Computed values

ZrRhBi [F-43m] by r²SCAN + spin-orbit coupling (remark: The undoped crystal's own electrons and holes change the coefficient by 10 μV/K or more up to 10¹⁸ per cm³ at 900 K, and the second set's often at heavier doping and lower temperature too. Those values hang on the gap, and on giving electrons and holes the same relaxation time. HSE06 gives these bands a gap of 1.25 eV) => undoped Seebeck coefficient (600 K) 306 μV/K, undoped Seebeck coefficient (900 K) 161 μV/K
Ga2Te3 [I41md] by r²SCAN + spin-orbit coupling (remark: The undoped crystal's own electrons and holes change the coefficient by 10 μV/K or more up to 10¹⁸ per cm³ at 900 K, and the second set's often at heavier doping and lower temperature too. Those values hang on the gap, and on giving electrons and holes the same relaxation time. r2SCAN usually makes a gap too narrow. HSE06 gives these bands a gap of 1.41 eV) => undoped Seebeck coefficient (a, 600 K) 2 μV/K, undoped Seebeck coefficient (a, 900 K) 7 μV/K, undoped Seebeck coefficient (c, 600 K) -502 μV/K, undoped Seebeck coefficient (c, 900 K) -312 μV/K
YPSe2S2 [P-1] by r²SCAN + spin-orbit coupling => undoped Seebeck coefficient (best conducting, 900 K) -525 μV/K, undoped Seebeck coefficient (second, 900 K) -461 μV/K, undoped Seebeck coefficient (third, 900 K) 370 μV/K
SbAsS3 [Pnma] by r²SCAN + spin-orbit coupling => undoped Seebeck coefficient (900 K) -446 μV/K